According to r²SCAN, RbYTe$_2$ [P6$_3$/mmc, hexagonal] has a lattice thermal conductivity along a at 300 K by the Boltzmann equation in r2SCAN of 2.80 W/(m K), a lattice thermal conductivity along b at 300 K by the Boltzmann equation in r2SCAN of 2.80 W/(m K), a lattice thermal conductivity along c at 300 K by the Boltzmann equation in r2SCAN of 1.48 W/(m K), a free path beyond which half of the heat is carried at 300 K by the Boltzmann equation in r2SCAN of 14.3 nm, a mean lattice thermal conductivity with one isotope of each element at 300 K by the Boltzmann equation in r2SCAN of 2.39 W/(m K) and a share of the heat-carrying phonons' scattering that is by four-phonon collisions at 300 K by the Boltzmann equation in r2SCAN of 11.3 %.

According to r²SCAN, dicalcium uranate [C2/c, monoclinic] has a lattice thermal conductivity along a at 300 K by the Boltzmann equation in r2SCAN of 4.68 W/(m K), a lattice thermal conductivity along b at 300 K by the Boltzmann equation in r2SCAN of 3.87 W/(m K), a lattice thermal conductivity along c at 300 K by the Boltzmann equation in r2SCAN of 5.23 W/(m K), a free path beyond which half of the heat is carried at 300 K by the Boltzmann equation in r2SCAN of 31.5 nm, a mean lattice thermal conductivity with one isotope of each element at 300 K by the Boltzmann equation in r2SCAN of 4.49 W/(m K) and a share of the heat-carrying phonons' scattering that is by four-phonon collisions at 300 K by the Boltzmann equation in r2SCAN of 5.5 %.

According to r²SCAN, Ga$_2$SnTe [I$\bar{4}$2d, tetragonal] has a lattice thermal conductivity along a at 300 K by the Boltzmann equation in r2SCAN of 9.18 W/(m K), a lattice thermal conductivity along b at 300 K by the Boltzmann equation in r2SCAN of 9.18 W/(m K), a lattice thermal conductivity along c at 300 K by the Boltzmann equation in r2SCAN of 8.15 W/(m K), a free path beyond which half of the heat is carried at 300 K by the Boltzmann equation in r2SCAN of 154.9 nm, a mean lattice thermal conductivity with one isotope of each element at 300 K by the Boltzmann equation in r2SCAN of 9.00 W/(m K) and a share of the heat-carrying phonons' scattering that is by four-phonon collisions at 300 K by the Boltzmann equation in r2SCAN of 12.7 %.

At the r²SCAN level, Ti(SeO$_3$)$_2$ [P2$_1$/c, monoclinic] shows a lattice thermal conductivity along a at 300 K by the Boltzmann equation in r2SCAN of 1.75 W/(m K), a lattice thermal conductivity along b at 300 K by the Boltzmann equation in r2SCAN of 1.50 W/(m K), a lattice thermal conductivity along c at 300 K by the Boltzmann equation in r2SCAN of 1.08 W/(m K), a free path beyond which half of the heat is carried at 300 K by the Boltzmann equation in r2SCAN of 2.0 nm, a mean lattice thermal conductivity with one isotope of each element at 300 K by the Boltzmann equation in r2SCAN of 1.47 W/(m K) and a share of the heat-carrying phonons' scattering that is by four-phonon collisions at 300 K by the Boltzmann equation in r2SCAN of 29.5 %.